Computed values

At the rev-vdW-DF2 level, the reaction Sc(acac)3* → Sc(acac)2* + acac* on Al/Sc-terminated Al3Sc(111) precovered with 10.3 Sc per nm² (2.03 nm² cell, acac: acetylacetonate) (remark: the saddle has no imaginary mode on a rigid slab) shows a length of the breaking Sc-O bond in the transition state of 2.51 Å, a net Bader charge on the adsorbate in the activated complex of -8.29 e and a zero-point energy contribution to the forward activation barrier of -0.06 eV.